Computed values

[r2SCAN, without spin-orbit coupling, over all directions] HgBeS₂ (space group I-42d): mean electron effective mass = 0.26 m_e
[r2SCAN, without spin-orbit coupling, over all directions] Mg₄ZnO₅ (space group I4/m): mean electron effective mass = 0.36 m_e
[r2SCAN, without spin-orbit coupling, over all directions] Mg3ZnS4 (space group P-43m): mean electron effective mass = 0.27 m_e
[r2SCAN, without spin-orbit coupling, over all directions] KSbS₂ (space group C2/c): mean electron effective mass = 0.65 m_e